Computed values

We ran r2SCAN meta-GGA on Ru at the Cu(111)/3C-SiC(111) coincidence interface with Si-terminated SiC (solute on an Cu site, 1.0 Å from the interface, 0.72 nm²/solute, 13:9 matched surface cells, rotated 13.9°, SiC strained by -1.4%/-1.4%) (remark: not checked against measurements; an idealized interface, with no sites tried inside the SiC) and found that its E_seg vs. substitutional solute in bulk Cu (E_seg < 0: segregation favored) is -1.02 eV.
We ran r2SCAN meta-GGA on Mg segregant at the Ti-terminated Cu(111)/TiN(111) coincidence interface (solute on an Cu site, 1.1 Å from the interface, 0.66 nm²/solute, 4:3 matched surface cells, rotated 30°, TiN strained by -2.4%/-2.4%) (remark: not checked against measurements; an idealized interface, with no sites tried inside the TiN) and found that its E_seg vs. substitutional solute in bulk Cu (E_seg < 0: segregation favored) is 0.23 eV.
When Mn at the Cu(111)/TaN(0001) coincidence interface with N-terminated WC-type TaN (most open Cu site, solute density 1/0.66 nm⁻², coincidence cell 4:3, twist 30°, ε(TaN) = -0.6%, -0.6%) is calculated with r2SCAN meta-GGA (remark: not checked against measurements; an idealized interface, with no sites tried inside the TaN), the E_seg vs. substitutional solute in bulk Cu (E_seg < 0: segregation favored) is 0.00 eV.
We ran r2SCAN meta-GGA on Cl at a Σ = 13 (431)[-111] symmetric tilt GB in face-centred cubic Cu (Cu substitutional site, 0.9 Å off the boundary plane, 1 solute/0.98 nm²) (remark: this method missed its lab check) and found that its E_seg vs. substitutional solute in bulk Cu (E_seg < 0: segregation favored) is -0.92 eV.
When In impurity at the coincidence-matched Cu(111)/Ta(110) (bcc) heterointerface (Cu site, d = 3.2 Å from interface, 0.78 nm²/solute atom, surface cells 14:10, twist θ = 10.2°, ε(Ta) = 3.1% and -2.7%) is calculated with r2SCAN meta-GGA (remark: not checked against measurements; an idealized interface, with no sites tried inside the Ta), the E_seg vs. substitutional solute in bulk Cu (E_seg < 0: segregation favored) is -0.29 eV.
We ran r2SCAN meta-GGA on interfacial Cl at coincident Cu(111)/w-AlN(0001) (Al-terminated) (preferred interstitial site, one solute in every 0.72 nm², 13:9 surface cells coincident, 13.9° twist, AlN lattice strained by -2.2% and -2.2%) (remark: not checked against measurements; an idealized interface, with no sites tried inside the AlN) and found that its E_seg vs. substitutional solute in bulk Cu (E_seg < 0: segregation favored) is -0.19 eV.